First-principles data

the reaction MeCpH* → (MeCp)* + H* on Rh(211), MeCpH: 1-methylcyclopentadiene
functional: r2SCAN+rVV10//rev-vdW-DF2
remark: the same calculation in rev-vdW-DF2 missed its lab check; the slab's lower magnetic state isn't used
transition-state energy relative to the adsorbed reactant: 0.60 eV
transition-state energy relative to the gas-phase reactant: -2.65 eV

CH$_2$NH(ads) → CHNH(ads) + H(ads) on CoAl(110) with mixed Al/Co termination
functional: r2SCAN+rVV10//rev-vdW-DF2
remark: the same calculation in rev-vdW-DF2 missed its lab check; the slab's lower magnetic state isn't used
transition-state energy relative to the adsorbed reactant: 0.07 eV
transition-state energy relative to the gas-phase reactant: -2.30 eV

loss of one N atom from adsorbed CCN to the surface, forming C2* and N*, on Al-terminated CuAl$_2$(001) (θ phase)
functional: optB88-vdW//rev-vdW-DF2
remark: the same calculation in rev-vdW-DF2 missed its lab check
transition-state energy relative to the adsorbed reactant: 1.76 eV

the reaction Mo((CH3)3CN)(NH3)* → Mo((CH3)3CNH)(NH2)* on Mo/N-terminated β-Mo2N(001)
functional: optB88-vdW//rev-vdW-DF2
remark: the same calculation in rev-vdW-DF2 missed its lab check
transition-state energy relative to the adsorbed reactant: 1.32 eV

the reaction SiH3CH3* → CH3* + SiH3* on Cu(111)
functional: rev-vdW-DF2
remark: this method missed its lab check; a lower path, on which other bonds change too, may exist
transition-state energy relative to the adsorbed reactant: 1.63 eV
transition-state energy relative to the gas-phase reactant: 1.24 eV

elementary step CH* -> C* + H* on the Ir(211) surface
functional: r2SCAN+rVV10//rev-vdW-DF2
remark: the same calculation in rev-vdW-DF2 missed its lab check
transition-state energy relative to the adsorbed reactant: 0.89 eV

the reaction CH3N* → CH3* + N* on Al-terminated RuAl(100)
functional: RPBE//rev-vdW-DF2
transition-state energy relative to the adsorbed reactant: 1.74 eV

fragmentation of surface-bound SiCl$_3$OCH(CH$_2$N(CH$_3$)$_2$)(CH$_3$) into SiCl$_3$ and 1-dimethylamino-2-propanolate (dmap) adsorbates on NiSi$_2$(111) with silicon termination, dmap: 1-dimethylamino-2-propoxide
functional: r2SCAN+rVV10//rev-vdW-DF2
remark: the same calculation in rev-vdW-DF2 missed its lab check; a lower path, on which other bonds change too, may exist; only an estimate, as no saddle converged
transition-state energy relative to the adsorbed reactant: 1.76 eV
transition-state energy relative to the gas-phase reactant: 0.46 eV

surface reaction CHC_ads → C2_ads + H_ads on single-crystal Ru(0001)
functional: optB88-vdW//rev-vdW-DF2
remark: the same calculation in rev-vdW-DF2 missed its lab check
transition-state energy relative to the adsorbed reactant: 1.35 eV

the reaction HCHO* → CH2* + O* on N/Ti-terminated TiN(100)
functional: rev-vdW-DF2
remark: this method missed its lab check; the barrier may be too low, as DFT didn't follow the whole path
transition-state energy relative to the adsorbed reactant: 1.04 eV
transition-state energy relative to the gas-phase reactant: -0.24 eV

loss of one H atom from adsorbed COOH to the surface, forming CO$_2$* and H*, on Si-terminated Mo$_5$Si$_3$(110)
functional: RPBE//rev-vdW-DF2
transition-state energy relative to the adsorbed reactant: 0.93 eV

ring → chain transition of a C6 cluster adsorbed on the silicon-terminated (111) face of CoSi$_2$, chain-C6: a chain of bare carbon atoms, ring-C6: a ring of bare carbon atoms
functional: optB88-vdW//rev-vdW-DF2
remark: the same calculation in rev-vdW-DF2 missed its lab check
transition-state energy relative to the adsorbed reactant: 0.55 eV

the reaction SiH2Cl2* → SiHCl2* + H* on Si/Ti-terminated C54-TiSi2(131) (axes a < b < c)
functional: r2SCAN+rVV10//rev-vdW-DF2
remark: the same calculation in rev-vdW-DF2 missed its lab check; it probably has a faster way to split
transition-state energy relative to the adsorbed reactant: 0.00 eV
transition-state energy relative to the gas-phase reactant: -1.67 eV

WO$_2$I(ads) → WOI(ads) + O(ads) on Si-terminated tetragonal WSi$_2$(112)
functional: optB88-vdW//rev-vdW-DF2
remark: the same calculation in rev-vdW-DF2 missed its lab check; the saddle has no imaginary mode on a rigid slab
transition-state energy relative to the adsorbed reactant: 1.17 eV

elementary step CHNH* + * → CH* + NH* on Si-terminated TaSi$_2$(10$\bar{1}$2)
functional: r2SCAN+rVV10//rev-vdW-DF2
remark: the same calculation in rev-vdW-DF2 missed its lab check
transition-state energy relative to the adsorbed reactant: 0.59 eV

the reaction Mo(C6H6)* → Mo* + C6H6* on Si-terminated Mo3Si(110)
functional: rev-vdW-DF2
remark: this method missed its lab check; a much lower path may exist; DFT didn't follow the whole path
transition-state energy relative to the adsorbed reactant: 2.46 eV

the reaction Ti(CH2)* → Ti* + CH2* on Al-terminated γ-TiAl(110)
functional: RPBE//rev-vdW-DF2
remark: the saddle has no imaginary mode on a rigid slab; the barrier may be too low, as DFT didn't follow the whole path
transition-state energy relative to the adsorbed reactant: 0.92 eV

the reaction CHNH2* → NH2* + CH* on Al/Ir-terminated IrAl(110)
functional: optB88-vdW//rev-vdW-DF2
remark: the same calculation in rev-vdW-DF2 missed its lab check
transition-state energy relative to the adsorbed reactant: 1.07 eV

the reaction Ir(CO)3* → Ir(CO)2* + CO* on Si-terminated IrSi(011) (axes b < a < c)
functional: r2SCAN+rVV10//rev-vdW-DF2
remark: the same calculation in rev-vdW-DF2 missed its lab check
transition-state energy relative to the adsorbed reactant: 0.66 eV

surface reaction BHCl_ads → BH_ads + Cl_ads on single-crystal Mo(110)
functional: r2SCAN+rVV10//rev-vdW-DF2
remark: the same calculation in rev-vdW-DF2 missed its lab check
transition-state energy relative to the adsorbed reactant: 0.28 eV

surface reaction BHN(CH$_3$)$_2$_ads → BN(CH$_3$)$_2$_ads + H_ads on single-crystal W(110)
functional: RPBE//rev-vdW-DF2
transition-state energy relative to the adsorbed reactant: 0.38 eV

reaction Ru(EtCp)* → Ru(cyclo[C(CHCH3)CHCHCHCH])* + H* on Ru/Si-terminated CsCl-type RuSi(110)
functional: rev-vdW-DF2
remark: this method missed its lab check
transition-state energy relative to the adsorbed reactant: 1.09 eV

reaction Mo(N(CH3)2)4* → Mo(N(CH3)2)3* + N(CH3)2* on Si-terminated tetragonal MoSi2(112)
functional: optB88-vdW//rev-vdW-DF2
remark: the same calculation in rev-vdW-DF2 missed its lab check; the path may rise further; the barrier may be too low, as DFT didn't follow the whole path; only an estimate, as no saddle converged
transition-state energy relative to the adsorbed reactant: 0.45 eV
transition-state energy relative to the gas-phase reactant: -1.39 eV

reaction AlH3(N(CH3)3)* → AlH2(N(CH3)3)* + H* on Al/Ni-terminated NiAl(110) precovered with 3.2 CH2CHCH2 per nm², periodic surface cell of 0.94 square nanometres
functional: r2SCAN+rVV10//rev-vdW-DF2
remark: the same calculation in rev-vdW-DF2 missed its lab check on clean surfaces' barriers
transition-state energy relative to the adsorbed reactant: 0.12 eV
transition-state energy relative to the gas-phase reactant: -1.73 eV
transition-state destabilization relative to the clean surface, both energies referenced to the gas (positive = less stable): 0.52 eV

loss of one H atom from adsorbed CH$_2$OH to the surface, forming HCHO* and H*, on Al-terminated Al$_3$Ta(110)
functional: rev-vdW-DF2
remark: this method missed its lab check
transition-state energy relative to the adsorbed reactant: 0.59 eV

elementary step Co(CO)* + * → Co* + CO* on Co(0001)
functional: rev-vdW-DF2
remark: this method missed its lab check
transition-state energy relative to the adsorbed reactant: 0.08 eV

reaction Sc(CH3CH(CH2)CH3)Br2* → Sc(CH3C(CH2)CH3)Br2* + H* on Al/Sc-terminated Al3Sc(111)
functional: rev-vdW-DF2
remark: this method missed its lab check; the barrier may be too low, as DFT didn't follow the whole path
transition-state energy relative to the adsorbed reactant: 0.56 eV

surface reaction CpAl(CH$_3$CH(CH$_2$)CH$_3$)2(ads) → CpAl(CH$_3$CH(CH$_2$)CH$_3$)(ads) + CH$_3$CH(CH$_2$)CH$_3$(ads) on Al/Rh-terminated RhAl(110)
functional: rev-vdW-DF2
remark: this method missed its lab check
transition-state energy relative to the adsorbed reactant: 0.39 eV
transition-state energy relative to the gas-phase reactant: -2.19 eV

reaction Hacac* → acac* + H* on Co/Si-terminated CoSi(100), Hacac: acetylacetone (enol), acac: acetylacetonate
functional: optB88-vdW//rev-vdW-DF2
remark: the same calculation in rev-vdW-DF2 missed its lab check
transition-state energy relative to the adsorbed reactant: 0.66 eV
transition-state energy relative to the gas-phase reactant: -1.00 eV

Rh(CH$_2$CHCH$_2$)$_2$* → Rh(CH$_2$CHCH$_2$)(CH$_2$CHCH)* + H* step on the Si-terminated RhSi(011) slab (MnP prototype, axes b < a < c)
functional: optB88-vdW//rev-vdW-DF2
remark: the same calculation in rev-vdW-DF2 missed its lab check
transition-state energy relative to the adsorbed reactant: 0.85 eV

the reaction CH2C* → CHC* + H* on Si-terminated NbSi2(10-12)
functional: RPBE//rev-vdW-DF2
transition-state energy relative to the adsorbed reactant: 0.77 eV

the reaction SiClCH3* → CH3* + SiCl* on Ni-terminated δ-Ni2Si(100) (axes b < a < c)
functional: r2SCAN+rVV10//rev-vdW-DF2
remark: the same calculation in rev-vdW-DF2 missed its lab check
transition-state energy relative to the adsorbed reactant: 0.85 eV